Calculated properties

interstitial H near the interface of Si3N4 on Si(111), 0.3 Å into the Si from interface 1, bonded to 1 N at charge +1, bonded to 1 Si at charge -1
functional: HSE06
remark: one site in one model; one charge is only metastable; this method missed its lab check
vertical level above valence band of Si (charge -1 to 0): 1.10 eV
relaxation energy after the vertical transition (charge -1 to 0): 0.22 eV
mass-weighted displacement ΔQ between the charge states (0/-1): 2.3 amu^½ Å